orthorhombic AgCd2Te4Tl (No. 31), temperature: 300, bands: hse06, carriers: electrons, doping: 19 by perturbation theory (r2SCAN) -> high-frequency dielectric constant ε_∞ used in the AMSET calculation 10.4
orthorhombic Ag2GeSeTe2 (No. 36), temperature: 600, bands: hse06, carriers: holes, doping: 19 by perturbation theory (r2SCAN) -> high-frequency dielectric constant ε_∞ used in the AMSET calculation 13.1
monoclinic Au3InO6 (No. 12), temperature: 900, bands: hse06, carriers: electrons, doping: 19 by perturbation theory (r2SCAN) -> high-frequency dielectric constant ε_∞ used in the AMSET calculation 6.8
CdZnSb2 (P212121), temperature: 300, bands: hse06, carriers: electrons, doping: 19 by perturbation theory (r2SCAN) -> high-frequency dielectric constant ε_∞ used in the AMSET calculation 22.1
monoclinic STe4 (No. 5), temperature: 300, bands: hse06, carriers: electrons, doping: 19 by perturbation theory (r2SCAN) -> high-frequency dielectric constant ε_∞ used in the AMSET calculation 20.9
2H-tungsten(IV) telluride (No. 194), temperature: 600, bands: hse06, carriers: electrons, doping: 19 by perturbation theory (r2SCAN) -> high-frequency dielectric constant ε_∞ used in the AMSET calculation 14.3
monoclinic Hg2Se5 (No. 5), temperature: 600, bands: hse06, carriers: electrons, doping: 19 by perturbation theory (r2SCAN) -> high-frequency dielectric constant ε_∞ used in the AMSET calculation 11.1
orthorhombic Bi2Ga2KNaSb6 (No. 31), temperature: 600, bands: hse06, carriers: electrons, doping: 19 by perturbation theory (r2SCAN) -> high-frequency dielectric constant ε_∞ used in the AMSET calculation 14.4
rhombohedral CdGe6Te7 (No. 160) by perturbation theory (r2SCAN) -> high-frequency dielectric constant ε_∞ used in the AMSET calculation 31.4
orthorhombic GeTe3Y (No. 36), temperature: 900, bands: hse06, carriers: holes, doping: 19 by perturbation theory (r2SCAN) -> high-frequency dielectric constant ε_∞ used in the AMSET calculation 8.5
monoclinic ScSe2Te2Y (No. 14), temperature: 600, bands: hse06, carriers: electrons, doping: 19 by perturbation theory (r2SCAN) -> high-frequency dielectric constant ε_∞ used in the AMSET calculation 17.7
orthorhombic Sb2SrZn2 (No. 62), temperature: 300, bands: hse06, carriers: electrons, doping: 19 by perturbation theory (r2SCAN) -> high-frequency dielectric constant ε_∞ used in the AMSET calculation 15.4
tetragonal AsBiOSr4 (No. 107) by perturbation theory (r2SCAN) -> high-frequency dielectric constant ε_∞ used in the AMSET calculation 7.3
tetragonal InTe4Tl3 (No. 121), temperature: 600, bands: hse06, carriers: electrons, doping: 19 by perturbation theory (r2SCAN) -> high-frequency dielectric constant ε_∞ used in the AMSET calculation 13.6
rhombohedral La6MoO12 (No. 148) by perturbation theory (r2SCAN) -> high-frequency dielectric constant ε_∞ used in the AMSET calculation 4.6
tetragonal Al2Au3CuGa2Te8 (No. 81), temperature: 900, bands: hse06, carriers: holes, doping: 19 by perturbation theory (r2SCAN) -> high-frequency dielectric constant ε_∞ used in the AMSET calculation 12.2